Calculated properties

| Formula | Symmetry | Case | Method | Remark | Result |
|---|---|---|---|---|---|
| wurtzite GaN | P6_3mc | (Si_Ga + V_Ga) complex, net spin 1 μB at charge -1 and 0 μB at charge -2 | HISS | such values missed their lab check | PL band width W(0 K) for electron capture by the -1 state 0.46 eV; FWHM at 0 K of the luminescence from hole capture by a centre of charge -2 0.44 eV |
| MgO | Fm-3m | Pt on Mg's site, net spin 1 μB at charge +1 and 2 μB at charge 0 | DFT-HSE06 | a lower electronic state was found; such values missed their lab check | PL band width W(0 K) for electron capture by the +1 state 0.85 eV |
| wurtzite AlN | P63mc | Be on Al's site next to a vacancy of N, net spin 1 μB at charge +1 and 0 μB at charge 0 | HISS | such values missed their lab check | PL band width W(0 K) for electron capture by the +1 state 0.59 eV; FWHM at 0 K of the luminescence from hole capture by a centre of charge 0 0.58 eV |
| monoclinic ZrO2 | P2_1/c | point defect Ag_Zr, net spin 0 μB at charge -1 and 1 μB at charge -2 | DD-r2SCAN | such values missed their lab check | PL band width W(0 K) for electron capture by the -1 state 0.54 eV |
| diamond cubic Si | Fd-3m | (Sb_Si + Si_i) complex, net spin 0 μB at charge +1 and 1 μB at charge 0, in a metastable form at charge +1 and 0 | DD-r2SCAN | such values missed their lab check | PL band width W(0 K) for electron capture by the +1 state 0.08 eV; FWHM at 0 K of the luminescence from hole capture by a centre of charge 0 0.09 eV |
| 4H-SiC | - | (Mg_Si + Si_C) complex, on the hexagonal site of Si and the quasi-cubic site of C, net spin 2 μB at charge +2 and 1 μB at charge +1, in a metastable form at charge +2 | HISS | it has rearranged away from the named sites; one charge is never the lowest (negative U); such values missed their lab check | PL band width W(0 K) for electron capture by the +2 state 0.41 eV |
| C | Fd-3m | Ti on C's site, net spin 1 μB at charge +1 and 0 μB at charge 0 | DD-r2SCAN | such values missed their lab check | PL band width W(0 K) for electron capture by the +1 state 0.34 eV |
| α-Al2O3 | R-3c | Ge on Al's site, net spin 0 μB at charge -1 and 1 μB at charge -2 | DD-r2SCAN | one charge is never the lowest (negative U); such values missed their lab check | FWHM at 0 K of the luminescence from hole capture by a centre of charge -2 0.62 eV |
| sinoite (Si2N2O) | - | point defect Mn_Si, net spin 3 μB at charge 0 and 4 μB at charge -1 | DFT-HSE06 | such values missed their lab check | PL band width W(0 K) for electron capture by the 0 state 0.64 eV; FWHM at 0 K of the luminescence from hole capture by a centre of charge -1 0.58 eV |
| cubic Y2O3 | Ia-3 | point defect Ti_Y, on the Y site with 6 O neighbours at a mean 2.28 Å, net spin 1 μB at charge 0 and 2 μB at charge -1 | DD-r2SCAN | the host also self-traps holes; such values missed their lab check | FWHM at 0 K of the luminescence from hole capture by a centre of charge -1 0.66 eV |
| beta-Si3N4 | P63/m | Tc on Si's site, net spin 1 μB at charge 0 and 0 μB at charge -1 | DFT-HSE06 | such values missed their lab check | PL band width W(0 K) for electron capture by the 0 state 0.51 eV; FWHM at 0 K of the luminescence from hole capture by a centre of charge -1 0.51 eV |
| HfZrO4 | Pc | Rh on Hf's site, net spin 1 μB at charge 0 and 0 μB at charge -1 | DFT-HSE06 | such values missed their lab check | PL band width W(0 K) for electron capture by the 0 state 0.53 eV |
| m-HfO2 | - | (W_Hf + H_i) complex, net spin 1 μB at charge +2 and 2 μB at charge +1, in a metastable form at charge +1 | HISS | the pair isn't bound at some charges; the host also self-traps holes; such values missed their lab check | FWHM at 0 K of the luminescence from hole capture by a centre of charge +1 0.57 eV |